formula, space group, theory, result
Tl2PtC4N4, "P21/c, No. 14", r2SCAN, mean Tl on-site force constant 28 N/m; mean Pt on-site force constant 433 N/m; mean C on-site force constant 737 N/m; mean N on-site force constant 612 N/m
BaB5O7F3, "Cmc21, No. 36", r2SCAN, mean Ba on-site force constant 138 N/m; mean B on-site force constant 589 N/m; mean O on-site force constant 453 N/m; mean F on-site force constant 204 N/m
NaTmS2O8, "P21/m, No. 11", r2SCAN, mean Na on-site force constant 46 N/m; mean Tm on-site force constant 240 N/m; mean S on-site force constant 1269 N/m; mean O on-site force constant 375 N/m
BiNiSe, P213, r2SCAN, mean Bi on-site force constant 114 N/m; mean Ni on-site force constant 101 N/m; mean Se on-site force constant 106 N/m